the reaction BH3* → BH2* + H* on Rh(111) precovered with 2.5 Me-amd per nm², 1.57 nm² cell, Me-amd: N,N'-dimethylacetamidinate
functional: r²SCAN+rVV10//rev-vdW-DF2
remark: the same calculation in rev-vdW-DF2 missed its lab check on clean surfaces' barriers; the slab's lower magnetic state isn't used
activation barrier from the adsorbed reactant: 0.13 eV
reverse activation barrier from the separately adsorbed products: 0.26 eV